First-principles data

Q: What does r²SCAN give for an O atom (bonded to 2 In, 1 Ga and 1 Zn at 1.94 to 2.36 Å) in amorphous InGaZnO<sub>4</sub> quenched at 270 K/ps (defect-free quenched configuration #5) (remark: such values missed their lab check; a learned potential made the glass)?
A: The NQCC C_Q for ¹⁷O is 1.59 MHz and the asymmetry η<sub>Q</sub> of the quadrupole coupling tensor is 0.81.